Calculated properties

[DFT-PBEsol] Zr3N2 in R-3m, (0001) surface: surface energy per unit area = 2.16 J/m²
[r2SCAN+rVV10] Cu2B3N3I2 in P321: theoretical density = 4.41 g/cm^3, cohesive energy (E_coh) = 5.34 eV/atom
[DFT-HSE06] FeSbSe in P21/c: theoretical direct gap Eg^dir = 1.45 eV
[DFT-r2SCAN] Mg3IrO6 in R-3: largest atomic magnetic moment = 1.18 μB, saturation magnetization = 0.00 T, ferromagnetic stabilization energy relative to the lowest competing magnetic order = -60 meV per magnetic atom
[DFT-r2SCAN] Sc6ZrN7 in R-3: net spin moment = 0.00 μB per atom
[DFT-r2SCAN] IrBi2 in P21/c: formation energy from the elements = -0.06 eV/atom
[a learned potential, on a structure that the potential relaxed and DFT didn't] ZrNb13N in P4/mmm: volume of the MLFF-optimized structure without DFT optimization = 17.18 Å^3/atom, energy of formation ΔEf from a machine-learned interatomic potential at the geometry optimized with that potential rather than DFT = -0.239 eV/atom, machine-learned force field energy above the hull of competing phases (MLFF-optimised geometry, not optimised by DFT) = 15 meV per atom
[r2SCAN+rVV10] LiHf4S7 in R3m: formation energy from the elements = -1.72 eV/atom
[r2SCAN+rVV10, from the Fermi surface] Ba4Bi2CdZnO12 in R-3m: direction-averaged plasma frequency = 2.18 eV
[DFT-r2SCAN] Pb2SnGeTe4 in R3m, (01-18) surface (remark: may be polar): surface energy per unit area = 0.25 J/m²
[DFT-r2SCAN] BeSiB2P4 in I-4, (112) surface (remark: may be polar): surface energy per unit area = 1.72 J/m²
[r2SCANh] HBO2 in P1: theoretical direct gap Eg^dir = 8.75 eV, theoretical density = 2.63 g/cm^3, energy relative to competing phases = 55 meV per atom [experiment: HBO2 (phase not stated): density = 2.486 g/cm³]